formula  space group  method  result
Pd5RuSc6  Cmmm  r²SCAN  Sc-3d N(E_F) per eV per Sc atom 0.57; Ru-4d N(E_F) per eV per Ru atom 0.48; Pd-4d N(E_F) per eV per Pd atom 0.21
As3La2Rh4Sb  P-4m2  r²SCAN  As-4p N(E_F) per eV per As atom 0.35
MgSe8Ta4  P63/mmc  r²SCAN  Ta-5d N(E_F) per eV per Ta atom 0.52; Se-4p N(E_F) per eV per Se atom 0.079
La2Ni2Pd  P4/mbm  r²SCAN  La-5d N(E_F) per eV per La atom 0.68; La-4f N(E_F) per eV per La atom 0.080; Ni-3d N(E_F) per eV per Ni atom 0.37; Pd-4d N(E_F) per eV per Pd atom 0.18